Simulation summary

Task: estimate the HSE06 result for YCu2Ga3 in P6/mmm (remark: doubtful: it includes the strain energy of another functional's geometry).
Answer: E_f -0.4 eV atom⁻¹